At the r2SCAN ΔSCF level, a Ga atom (with a share of the trapped electrons; neighbours O at 1.85, 1.88 and 1.90 Å; nearest metal Ga at 2.45 Å; 1.61 Å from the defect) at an O vacancy (charge 0; the missing O was bonded to 2 Ga and 1 Zn; nearest metals Ga at 1.6 Å, Ga at 1.6 Å, Zn at 2.3 Å, Ga at 2.9 Å and Ga at 3.2 Å) in amorphous Ga-Zn oxide (Ga:Zn = 5:1) (remark: not checked against measurements; a learned potential made the glass) shows a core-level Ga 2p binding-energy shift (relative to its element's mean in the defect-free film) of -0.54 eV.
According to r2SCAN molecular dynamics, the recoil ejection of SiHCl2 from the surface of hydrogen-terminated silicon (110) surface (one H per topmost atom) after uptake of 4.8 HCl per square nanometer (single trajectory, recoil energy 4.862 eV, whole SiHCl2 group kicked along the outward surface normal, 1 Si–Si bond to the surface, group's Si atom 1.91 Å below the topmost atom, 1.25 nm² cell, 0 K) (remark: may be off, as the trajectory didn't conserve energy well) has a gain in potential energy (at 18.39 fs) of 0.45 eV, a gain in potential energy (at 35.99 fs) of 1.07 eV, a gain in potential energy (at 55.79 fs) of 1.81 eV, a gain in potential energy (at 82.19 fs) of 2.69 eV, a gain in potential energy (at 117.39 fs) of 3.51 eV and a gain in potential energy (at 299.99 fs) of 3.56 eV.
At the r2SCAN-D4//ωB97X-D3(BJ) level, the exchange reaction ScH2Cl(g) + SiH4(g) → ScH3(g) + SiH3Cl(g) (remark: not checked against measurements) shows a reaction enthalpy at 298 K of 151.2 kJ/mol.
At the B3LYP-D4/C-PCM level, the second activated complex formed as F⁻ breaks the In–O bond of InCl2(H2O)-OIn(OH)2(H2O) (a cluster mimicking In2O3) in aqueous solution (3 further explicit waters, etchant at 1 mol/L, a path on which the metal first binds the new group; at this point: In-O breaks) shows a In-O distance (bond to the leaving group) of 3.214 Å and a magnitude of the imaginary frequency of 87 cm-1.
According to RPBE, B migration along the hcp Ru (11-24)[1-100] symmetric tilt GB (remark: the same calculation in r2SCAN missed its lab check) has a migration barrier of the interstitial B (along [1-100]) of 2.36 eV and a migration barrier of the interstitial B (along [22-4-3]) of 1.91 eV.
According to PBEsol ΔSCF on r2SCAN+rVV10 geometries, a surface Ti atom (bonded to 5 O, and to S of the adsorbate; 0.8 Å below the adsorbate-free surface's top heavy atom) beside intact adsorbed MeSH on bare anatase TiO2(101) (coverage 0.86 per nm²) (remark: its lab check passed, but had no case like this; less sure for a transition metal in a compound) has a core-level Ti 2p3/2 binding-energy shift (relative to the substrate's own line) of -0.10 eV.
At the rev-vdW-DF2 level, solid Mn(C13H23)2 (C13H23 has SMILES C=C(C=C([CH2-])C(C)(C)C)C(C)(C)C) (molecular crystal, space group C2/c, 4 formula units per primitive cell) shows a mean Mn-C bond length of 2.245 Å, a shortest intermolecular C-H contact of 2.68 Å, a shortest intermolecular H-H contact of 2.21 Å and a shortest intermolecular C-C contact of 3.49 Å.
At the HISS level, oxygen interstitial close to the amorphous HfO2/amorphous InGaZn4O7 interface (at a depth of 2.4 Å in amorphous HfO2 from interface 1, bonded to 3 Hf + 1 O for q = +2 and to 4 Hf for q = -2) (remark: one site in one model; one charge is only metastable; includes a wider rearrangement of the stack; the defect moves or rebonds away from this site; not converged with the cell's size; the same calculation in HSE06 missed its lab check) shows a transition level above valence band of amorphous InGaZn4O7 (0/-1) of 3.68 eV.
At the r2SCAN on HSE06 geometries level, a complex of Ge replacing In and Mg replacing In (GeIn–MgIn) in bixbyite indium(III) oxide (charge +1, spin 1/2, on the In site with 6 O at a mean 2.18 Å and the In site with 6 O at a mean 2.19 Å, about C1 symmetry, nucleus: O with 1 Mg at 2.09 Å and 3 In at 2.21 to 2.23 Å, 2.53 Å from the atom with the most spin) (remark: a lower, rearranged state exists; in a test radical the isotropic part was over 25% off the all-electron value) shows an isotropic ¹⁷O hyperfine coupling a of -38.7 MHz and an axial ¹⁷O hyperfine coupling b (A∥ = a + 2b) of -31.1 MHz.
At the rev-vdW-DF2 level, gaseous Y(C13H28N3)3 (C13H28N3 has SMILES CC(C)N=C([N-]C(C)C)N(C(C)C)C(C)C) (from the crystal with space group P21/c, 4 formula units per primitive cell, hypothetical packing copied from the Ce analogue) shows a dipole moment of 0.85 D and a mean Y-N bond length of 2.382 Å.
At the DD-PBE0 on HSE06 geometries level, Ca replacing Al (CaAl) in 2H-aluminum nitride (charge +1, spin 1, about Cs symmetry, nucleus: Al with 4 N at 1.87 to 1.90 Å, 4.54 Å from the atom with the most spin, mean of 2 alike) shows a quadrupole coupling eQVzz/h of ²⁷Al of -2.50 MHz and a net spin on the atom (in its Voronoi cell) of 0.005 electrons.
At the HSE06 ΔSCF on r2SCAN geometries level, a Zn atom (neighbours O at 1.84, 1.89 and 1.98 Å; nearest metal In at 3.09 Å; 2.76 Å from the defect) at an O vacancy (charge +2; the missing O was bonded to 2 In and 1 Zn; nearest metals In at 2.3 Å, Zn at 2.6 Å, Zn at 2.8 Å, In at 2.9 Å and Zn at 3.2 Å) in amorphous In-Ga-Zn-O (In:Ga:Zn = 2:1:2) (remark: not checked against measurements; a learned potential made the glass; without the cell's charged background, about 0.2 eV higher per unit of positive charge) shows a core-level Zn 2p binding-energy shift (relative to its element's mean in the defect-free film) of 1.03 eV.
According to r²SCAN, a complex of In replacing Ga and the F interstitial (In_Ga–F_i) in α-gallium(III) nitride (charge -1, atom: F with 5 Ga at 2.00 to 2.59 Å, 6 N at 2.32 to 2.46 Å and 1 In at 2.48 Å, part of the defect) has a Bader charge of F (ground state) of -0.85 e.
According to one-shot HSE06 on r2SCAN+rVV10 orbitals and geometries, a free-standing (011) film of 8 cation layers cut from polar orthorhombic (Pca21) ZrO2 (polar axis c, with 4 H2O taken up on each face and 1 × (H⁺ taken off on the positive face and H⁺ added on the negative face) per 38 Å² cell) (remark: not checked against measurements) has an energy relative to the bulk monoclinic (P21/c) phase and free H2O at 0 K of -16.6 meV per cation.
At the RPBE//r2SCAN+rVV10 level, the reaction AsH2C(CH3)3(g) + Cl* → AsHC(CH3)3* + HCl(g) (exchange with a surface group; the molecule's H atom bonds to the surface group's Cl atom, and the rest of the molecule stays on the surface) at a surface In atom on otherwise clean InP(111)A-(2×2) (H on an adjacent P, 1.80 nm² surface cell) (remark: not checked against measurements) shows an adsorption energy before reaction (negative if bound) of -0.08 eV, a reaction energy (from the separated reactants to the separated products) of 1.04 eV, a reaction energy (from the separated reactants to the adsorbed products, before desorption) of 1.17 eV and a desorption energy of the gaseous product of -0.13 eV.
According to HSE06 on r2SCAN geometries, an H atom (neighbours Zn at 1.65 Å (which has 3 O), In at 1.88 Å (5 O); nearest O at 2.44 and 2.66 Å) at an O vacancy with one H 2.7 Å away (charge 0; as H on metal; the missing O was bonded to 1 In and 3 Zn; the metals nearest to the vacant site are Zn at 1.9 Å, Zn at 2.0 Å, In at 2.2 Å, Zn at 2.2 Å and Zn at 3.1 Å) in amorphous In-Ga-Zn-O (In:Ga:Zn = 5:1:6) (remark: a learned potential made the glass; it may ionize in a larger cell; this form is never the stable one in HSE06) has a net s spin on the atom (in its PAW sphere) of 0.006 electrons.